Calculated properties

Q: What does r²SCAN+rVV10 give for W(110) slab, initially bare, with I surface coverage of 4.7 atoms per square nanometre (0.85 nm² cell)?
A: The nbb,broken per simulation cell is 0.

Task: estimate the HSE06 result for a vacant S site in 2H-MoS2 in P63/mmc, No. 194 (net spin 0 μB at charge 0 and 1 μB at charge -1) (remark: may be a broken-symmetry spin state; from an extrapolated curve; such barriers missed their lab check, and real ones can be far lower).
Answer: classical activation energy for electron capture at charge 0, from the CC diagram 0.76 eV and classical barrier for hole capture at charge state -1 (configuration-coordinate diagram) 1.57 eV

Task: estimate the PBEsol ΔSCF on r²SCAN+rVV10 geometries result for a Cl atom (bonded to Si; one of 6 alike) of intact adsorbed Si2Cl6 on Si(100)-(2×1):H,NH2 with one of each on every dimer and all NH2 along the same edge of the row (coverage 0.85 per nm²) (remark: its lab check passed, but had no case like this).
Answer: Cl 2p3/2 core-level binding energy (CLBE, from the surface's pre-adsorption vacuum level, aligned to one measured peak) 203.46 eV

Q: What does ωB97X-D3(BJ) give for gaseous GeCl3PH2?
A: The μ is 2.30 D.

Q: What does HSE06-D3(BJ)//r²SCAN+rVV10 give for the etch step *HfF4 + *O + HF(g) + HF(g) → *HfF4-F + *O-H + HF(g) (HF splitting its H-F bond over HfF4 and O, with a second HF as the proton's relay) on fluorinated monoclinic HfO2(-111), with 18.3 F per nm² (at a site where one Hf atom starts bonded to O at 1.96, O at 1.98, O at 2.22, F at 2.01, F at 2.05, F at 2.14, F at 2.34 Å, 1.31 nm² cell) (remark: not checked against measurements; a better way to the gas may need less; the product is barely a minimum; the surface is metastable, as it has a lower form)?
A: The product desorption energy is 0.42 eV.

Task: estimate the r2SCAN result for an O atom (bonded to 2 In and 2 Zn; 3.09 Å from the defect) at an O vacancy holding one H (charge -1; as H on metal; the missing O was bonded to 1 In and 3 Zn; nearest metals In at 1.5 Å, Zn at 1.8 Å, Zn at 1.9 Å, Zn at 2.2 Å and In at 3.3 Å) in amorphous In-Zn oxide (In:Zn = 1:3) (remark: such values missed their lab check; a learned potential made the glass; it may ionize in a larger cell; metals trap two of the electrons, and in HSE06 such forms are almost never as stable as charge +1).
Answer: ¹⁷O QCC (C_Q) 2.82 MHz and quadrupole asymmetry parameter η 0.82

Q: What does HSE06-D3(BJ) on r²SCAN+rVV10 geometries give for a bilayer of GaSe-type Ga2SSe (S-Ga-Ga-Se from the bottom) on SnS2 in AbC AbbA stacking (sites lettered from the bottom, anions in capitals, strained to a common lattice) (remark: not checked against measurements)?
A: The electrostatic potential difference (vacuum above minus vacuum below) is 225.0 mV.

Q: What does ωB97M-V//ωB97X-D3(BJ) give for the pre-reaction complex of the gas-phase protolysis HfCl4 + (CH3)3CNH2 → Hf((CH3)3CNH)Cl3 + HCl (singlet) (remark: not checked against measurements)?
A: The ΔH(298 K) relative to separated reactants is -101.7 kJ/mol.

Q: What does r²SCAN+rVV10 give for wurtzite AlN with Mg on 16.7% of the cation sites and Si on 16.7% of the cation sites ((0001) film at -1% biaxial strain, one quasi-random Al32Mg8Si8N48 cell, uniform polarization reversal through the layered hexagonal structure)?
A: The transition-state cell volume normalized per cation site is 18.69 Å3, the transition-state c/a ratio is 1.470 and the computed VBM–CBM gap (at the transition state) is 3.62 eV.

Q: What does r²SCAN+rVV10//rev-vdW-DF2 give for Si-terminated HfSi(210) (lattice constants b < c < a) with adsorbed CHOH (remark: the same calculation in rev-vdW-DF2 missed its lab check)?
A: The formation energy E_f with respect to gaseous CH4, H2O and H2 is 1.24 eV.

Task: estimate the RPBE + transition-state theory with a kT/h prefactor result for a Ga dangling bond (backed by three N) near the interface of SiO2 on the polar faces of Al0.25Ga0.75N (0.6 Å into the Al0.25Ga0.75N from interface 1, the metal face, (0001), of Al0.25Ga0.75N against SiO2, total charge 0, reaction: Ga• + H2O → Ga-OH + H) (remark: one path at one site in one model; the released atom ends up bonded, not free; more than one step, with one saddle converged; not checked against measurements).
Answer: lg(kf/s⁻¹), ZPE-corrected, at 125 °C -3.2 and lg(kf/s⁻¹), ZPE-corrected, at 400 °C 3.6

Q: What does r2SCAN give for an O atom (bonded to 3 Ga; 3.05 Å from the defect) at an O vacancy holding one H (charge -1; as H on metal; the missing O was bonded to 3 Ga; nearest metals Ga at 1.7 Å, Ga at 1.7 Å, Ga at 2.0 Å, Ga at 3.3 Å and Ga at 3.3 Å) in Ga2O3 in the amorphous phase (remark: such values missed their lab check; a learned potential made the glass; metals trap two of the electrons)?
A: The ¹⁷O QCC (C_Q) is 6.33 MHz and the quadrupole asymmetry parameter η is 0.09.

Task: estimate the RPBE ΔSCF on r²SCAN+rVV10 geometries result for a C atom (in C2H5; bonded to 3 H and C) of reacted ZnEt2 (split into C2H5Zn (on Ru) and C2H5 (on Ru)) on Ru(0001) with one hcp-bound O atom per four top-layer Ru atoms (2×2 periodicity) (coverage 0.57 per nm²) (remark: not checked against measurements; other products may be lower).
Answer: C 1s core-level shift vs. C bonded to 3 H and C in gaseous DEZ (adsorbate-free surface work function added) -0.92 eV

Q: What does r²SCAN+rVV10 give for polar orthorhombic (Pca21) Hf0.5Zr0.5O2 with Eu on 12.5% of the cation sites and compensating vacancies on 3.12% of the O sites (stress-free, one quasi-random Hf14Zr14Eu4O62 cell, single domain, axis 1 the long one and 3 along the polarization as counted from fluorite)?
A: The clamped-ion piezoelectric coefficient e33 is 0.51 C/m2, the piezoelectric tensor component e33, internal-displacement contribution is -1.38 C/m2 and the unrelaxed-ion elastic constant C33 is 417 GPa.

Q: What does LAK ΔSCF on r²SCAN geometries give for a Ga atom (neighbours O at 1.88, 1.90, 1.94, 1.96 and 2.05 Å; nearest metal Ga at 2.92 Å) in a-Ga-Zn-O (cation ratio Ga:Zn = 5:1) (defect-free, quenched sample 7) (remark: not checked against measurements; a learned potential made the glass)?
A: The Ga 2p binding energy relative to the average for gallium in the defect-free film is 0.07 eV.

Task: estimate the r²SCAN+rVV10 result for the reaction Si-Si + H2 → Si-H + H-Si of one molecule with one Si-Si bond in amorphous hydrogenated silicon-rich nitride (SiN:H) with 13 atomic percent hydrogen (simulation cell Si52N56H16) (at one 2.43 Å bond picked as typical, with the attacked Si bonded to 1 H, 2 N and 1 Si, and the leaving Si to 3 N and 1 Si at angles of 91°, 98° and 145° to the bond) (remark: barely checked against measurements; the glass is a bond-switching model; other bonds change too; probably about 0.2 eV too low, to judge by coupled cluster on molecules).
Answer: ETS (vs. free gas + empty glass) 2.23 eV and activation energy Ea from the lowest-energy pre-reaction state at the bond 2.30 eV